First-principles data

amorphous Si3N4 surface with 4.3 NH2 nm⁻² and 4.3 NH nm⁻², reaction N-H* + PH2(tBu) → N-PH(tBu)* + H2 (PH2(tBu) = (tert-butyl)phosphine), lateral cell area 1.16 nm², under 10 Pa of gas by transition-state theory on ωB97M-V//r²SCAN+rVV10 (remark: r2SCAN+rVV10 missed its lab check on sticking probabilities; its edge-sharing tetrahedra may be unusually reactive; one patch of a glass that a learned potential made; the slab has a lower form; with estimated vibrations) → log10 of the net rate per site in s⁻¹, ignoring competing reactions (150 °C) -23.2, log10 of the net rate per site in s⁻¹, ignoring competing reactions (250 °C) -19.0, log10 of the net rate per site in s⁻¹, ignoring competing reactions (350 °C) -16.2, log10 of the net rate per site in s⁻¹, ignoring competing reactions (450 °C) -14.1
bare Ru(0001) surface, reaction HfCl4 → HfCl3* + Cl* at a full inhibitor layer of trichloro(propyl)silane (bound by Si(nPr)Cl3 → SiC3H7Cl* + 2 Cl*; 1.3 per nm²), less one molecule per cell,, lateral cell area 1.57 nm², under 10 Pa of gas by transition-state theory on optB88-vdW//r²SCAN+rVV10 (remark: not checked against measurements; an unconfirmed saddle; the inhibitors move aside, over an unknown barrier; the product can fall back, so it assumes a further step that takes 1 s; with estimated vibrations) → log10 of the net rate per site in s⁻¹, ignoring competing reactions (150 °C) -0.7, log10 of the net rate per site in s⁻¹, ignoring competing reactions (250 °C) -0.4, log10 of the net rate per site in s⁻¹, ignoring competing reactions (350 °C) -0.3
amorphous HfO2 with 6.7 OH per nm², reaction O-[C5H13O2Si]* + MoO2Cl2 → O-MoO2Cl* + [C5H13O2Si]Cl* at a full inhibitor layer of trimethoxy(propyl)silane (bound by Si(nPr)(OMe)3 + H* → SiC5H13O2* + CH4O; 2.5 per nm²), less one molecule per cell,, 1.19 nm² cell, gas at 10 Pa by transition-state theory on HSE06-D3(BJ)//r²SCAN+rVV10 (remark: not checked against measurements; one patch of a glass that a learned potential made; the product can fall back, so it assumes a further step that takes 1 s; with estimated vibrations) → log10 of the net rate per site in s⁻¹, ignoring competing reactions (250 °C) -6.8, log10 of the net rate per site in s⁻¹, ignoring competing reactions (400 °C) -6.2, log10 of the net rate per site in s⁻¹, ignoring competing reactions (550 °C) -7.5
amorphous Al2O3 with 7.2 OH per nm², reaction O-H* + HBpin → O-B(pin)* + H2 (HBpin = pinacolborane), 1.11 nm² cell, gas at 10 Pa by transition-state theory on HSE06-D3(BJ)//r²SCAN+rVV10 (remark: r2SCAN+rVV10 missed its lab check on sticking probabilities; a higher saddle may lie on the way; includes a surface proton's move; one patch of a glass that a learned potential made; other bonds change too; the slab has a lower form) → log10 of the net rate per site in s⁻¹, ignoring competing reactions (150 °C) 3.2, log10 of the net rate per site in s⁻¹, ignoring competing reactions (250 °C) 3.5, log10 of the net rate per site in s⁻¹, ignoring competing reactions (350 °C) 2.7, log10 of the net rate per site in s⁻¹, ignoring competing reactions (450 °C) 2.1
a-SiO2 with an OH site density of 4.1 sites/nm², reaction O-H* + acetone → O-(acetone·H)*, lateral cell area 1.45 nm², under 10 Pa of gas by transition-state theory on optB88-vdW//r²SCAN+rVV10 (remark: r2SCAN+rVV10 missed its lab check on sticking probabilities; one patch of a glass that a learned potential made; the product can fall back, so it assumes a further step that takes 1 s; the slab has a lower form) → log10 of the net rate per site in s⁻¹, ignoring competing reactions (150 °C) -10.6, log10 of the net rate per site in s⁻¹, ignoring competing reactions (250 °C) -10.4, log10 of the net rate per site in s⁻¹, ignoring competing reactions (350 °C) -11.1, log10 of the net rate per site in s⁻¹, ignoring competing reactions (450 °C) -11.6
bare Cu(111) surface, reaction [C5H4N]* + Hf(NMe2)4 → NMe2* + [C5H4N]Hf(NMe2)3* (Hf(NMe2)4 = tetrakis(dimethylamido)hafnium) at a full inhibitor layer of pyridine (bound by pyridine → C5H4N* + ½ H2; 4.7 per nm²), lateral cell area 1.48 nm², under 10 Pa of gas by transition-state theory on r²SCAN+rVV10 (remark: not checked against measurements; a surface atom is drawn up, over an unknown barrier; from a constrained structure, not a true saddle; the final products' energy is unknown; with estimated vibrations) → log10 of the net rate per site in s⁻¹, ignoring competing reactions (150 °C) -34.3, log10 of the net rate per site in s⁻¹, ignoring competing reactions (250 °C) -28.8, log10 of the net rate per site in s⁻¹, ignoring competing reactions (350 °C) -25.0
bare Mo(110) surface, reaction C2H5S* → C2H4 + SH* at a full inhibitor layer of ethanethiol (bound by EtSH → C2H5S* + ½ H2; 5.9 per nm²), 1.54 nm² periodic slab model by transition-state theory on r²SCAN+rVV10 (remark: this method missed its lab check on layers' densities and losses; the loss may only thin the layer; with estimated vibrations) → log10 of the net rate per site in s⁻¹, ignoring competing reactions (150 °C) -2.2, log10 of the net rate per site in s⁻¹, ignoring competing reactions (250 °C) 0.8, log10 of the net rate per site in s⁻¹, ignoring competing reactions (350 °C) 2.8, log10 of the net rate per site in s⁻¹, ignoring competing reactions (450 °C) 4.2
bare W(110) surface, reaction Ru(tmm)(CO)3 → Ru(tmm)(CO)2* + CO* (Ru(tmm)(CO)3 = tricarbonyl(trimethylenemethane)ruthenium) at a full inhibitor layer of butanal (bound by butanal → C4H7O* + ½ H2; 4.0 per nm²), lateral cell area 1.48 nm², under 10 Pa of gas by transition-state theory on r²SCAN+rVV10 (remark: not checked against measurements; the inhibitors move aside, over an unknown barrier; the product can fall back, so it assumes a further step that takes 1 s; with estimated vibrations) → log10 of the net rate per site in s⁻¹, ignoring competing reactions (150 °C) -11.6, log10 of the net rate per site in s⁻¹, ignoring competing reactions (250 °C) -12.6, log10 of the net rate per site in s⁻¹, ignoring competing reactions (350 °C) -13.3
bare (100)-oriented Si0.5Ge0.5 surface reconstructed into a p(2×2) pattern of tilted dimers, reaction SiH2Cl2 → SiH2Cl* + Cl*, lateral cell area 1.22 nm², under 10 Pa of gas by transition-state theory on r²SCAN+rVV10 (remark: this method missed its lab check on sticking probabilities; a by-product's leaving isn't counted; a lower path may exist; a lower, reacted state exists; one random arrangement of the alloy; the product can fall back, so it assumes a further step that takes 1 s) → log10 of the net rate per site in s⁻¹, ignoring competing reactions (150 °C) 2.6, log10 of the net rate per site in s⁻¹, ignoring competing reactions (250 °C) 2.1, log10 of the net rate per site in s⁻¹, ignoring competing reactions (350 °C) 1.6, log10 of the net rate per site in s⁻¹, ignoring competing reactions (450 °C) 0.4